| Formula | Space group | Case | Method | Result |
|---|---|---|---|---|
| actinium cobalt silicide (Ac2CoSi) | P63/mmc, No. 194 | - | r²SCAN+rVV10 | E_form -0.34 eV/atom |
| CaZnSiO4 | Pnma, No. 62 | - | HSEsol | computed minimum direct energy gap 5.12 eV; density 3.90 g/cm^3; energy relative to the most stable decomposition products 20 meV per atom |
| sodium iridium silicide (NaIr2Si2) | I4/mmm, No. 139 | (001) surface plane, slab: large | DFT-r2SCAN | adsorption energy of CO calculated with the r²SCAN functional -0.28 eV |
| iridium bismuth antimonide (Ir2BiSb5) | C2/m, No. 12 | - | r²SCAN+rVV10 | shear modulus of elasticity 65 GPa; elastic modulus (E) 163 GPa |